{"compound": "Ni5GaSe8", "space_group": "I-4m2", "system": "neutral native Ni interstitial, 28-atom supercell, referenced to the pure elements", "method": "LDA", "remark": "doubtful: it includes the strain energy of another functional's geometry", "defect formation enthalpy ΔH_f [eV]": 0.21}